{"formula": "Sn2La3Ca", "sg": "#164", "xc": "PET-MAD-S 1.6 (machine-learned potential)", "energy of formation [eV per atom]": -0.7}
{"formula": "TiZrSn2O6", "sg": "#160", "xc": "DFT (PBEsol)", "bulk modulus [GPa]": 122}
{"formula": "ZnHgCdTe3", "sg": "#156", "case": "Bi atom occupying a Hg lattice site (BiHg), under -2.4% of biaxial strain in the (0001) plane (on the ordered crystal's own axes), 1 in 4", "xc": "DFT (PBEsol)", "remark": "doubtful", "substitution energy [eV]": 1.3}
{"formula": "orthorhombic GeS", "sg": "Pnma", "xc": "rSCAN", "mean electron mass [electron masses]": 0.27}